With PBE, we obtain for zinc-site copper in Mg5ZnO6 (P2/m) (sublattice concentration 1/4) a total spin magnetic moment of the cell of 1 Bohr magnetons and a maximum spin magnetic moment on a single atom of 0.595 Bohr magnetons.

With PBE, we obtain for sulfur-site phosphorus in SnS2 (I4_1/amd) (sublattice concentration 1/16) a total spin magnetic moment of the cell of 0.998 Bohr magnetons and a maximum spin magnetic moment on a single atom of 0.285 Bohr magnetons.

With PW91, we obtain for a neutral vacant boron site in RbBe2BO3F2 (R32) (36 atoms/cell) a total spin magnetic moment of the cell of 3 Bohr magnetons and a maximum spin magnetic moment on a single atom of 0.514 Bohr magnetons.

Calculations on the neutral nitrogen self-interstitial in InGaAl2N4 (P-42m) (32 atoms/cell) with AM05 yield a total spin magnetic moment of the cell of 1 Bohr magnetons and a maximum spin magnetic moment on a single atom of 0.409 Bohr magnetons.

With PBE+D3(BJ), we obtain for a neutral vacant sodium site in NaTlO2 (R-3m) (28 atoms/cell) a total spin magnetic moment of the cell of 1 Bohr magnetons and a maximum spin magnetic moment on a single atom of 0.104 Bohr magnetons.

With PBE, we obtain for a neutral Ir-on-Mn antisite in FeIrMn2 (Fm-3m) (32-atom cell) (remark: doubtful) a total spin magnetic moment of the cell of 57.54 Bohr magnetons.

Calculations on tin-site bismuth in Sn3SiO8 (R-3) (sublattice concentration 1/6) with PBEsol (remark: doubtful: the moment doesn't fit the electron count, so bands are partly filled on this k-mesh) yield a total spin magnetic moment of the cell of 0.867 Bohr magnetons and a maximum spin magnetic moment on a single atom of 0.165 Bohr magnetons.

With PBEsol, we obtain for Mn substituting for Si (site 3 of 8) in SiGe (P3m1) (1 in 24) (remark: doubtful: the moment doesn't fit the electron count, so bands are partly filled on this k-mesh) a total spin magnetic moment of the cell of 3.246 Bohr magnetons and a maximum spin magnetic moment on a single atom of 3.127 Bohr magnetons.

Calculations on a neutral Sn vacancy in SnSiO4 (C2221) (24-atom cell) with WC yield a total spin magnetic moment of the cell of 4 Bohr magnetons and a maximum spin magnetic moment on a single atom of 0.871 Bohr magnetons.

Calculations on oxygen-site nitrogen (site 9 of 10) in Ta2NbVO10 (Pm) (5% N doping) with PBE yield a total spin magnetic moment of the cell of 1 Bohr magnetons and a maximum spin magnetic moment on a single atom of 0.811 Bohr magnetons.

With PBEsol, we obtain for oxygen-site nitrogen (site 6 of 9) in rhombohedral Ca3SiO5 (sublattice concentration 1/15) a total spin magnetic moment of the cell of 1 Bohr magnetons and a maximum spin magnetic moment on a single atom of 0.446 Bohr magnetons.

With r²SCAN, we obtain for chlorine-site sulfur in matlockite-type SrFCl (P4/nmm) (sublattice concentration 1/8) a total spin magnetic moment of the cell of 0.999 Bohr magnetons and a maximum spin magnetic moment on a single atom of 0.515 Bohr magnetons.